Simulation summary

Within DFT-HSE06, Sr2YScNi4Zn2 in #21 is found to have a ΔH_f of -0.17 eV per atom.
Within PET-MAD-S 1.6+D3(BJ) (machine-learned potential), TeI3 in Cm is found to have a softest optical mode frequency at q = 0 (negative if unstable) of 20.66 1/cm.
Zr3V3C5N in P4/mmm (on the lattice of Ti3V3C5N) was studied in HSE12, where its density of states N(E) averaged over approximately E_F ± 0.4 eV equals 0.285 states/eV per atom.
CdAgZn in #187 was studied in DFT-PBEsol (remark: without LO-TO splitting), where its highest optical phonon frequency at Γ equals 172 1/cm.